Simulation summary

rev-vdW-DF2 predicts that adsorbed SiH2CH3 on the Si-terminated (111) surface of CoSi2 at a preadsorbed Si coverage of 16.1 atoms nm⁻² (surface cell area 1.12 nm²) has a net Bader charge on the adsorbate of 0.21 e, a work function change on adsorption of -0.39 eV and a highest harmonic wavenumber of the adsorbate of 3024 cm-1.